crystal & symmetry & case & method & remark & pair binding energy (positive = bound) for Si$_\text{Hf}$[2-] + Ta$_\text{Hf}$[5-] ⇌ (Si$_\text{Hf}$-Ta$_\text{Hf}$)[7-] [eV] \\
\hline
orthorhombic HfO$_2$ & Pca2$_1$ & Si$_\text{Hf}$–Ta$_\text{Hf}$ complex & r2SCAN & some electrons of Si_Hf–Ta_Hf(-7) may be the host's own; Si_Hf–Ta_Hf(-7) may not be converged; some electrons of Ta_Hf(-5) may be the host's own; Ta_Hf(-5) may not be converged & -0.81 \\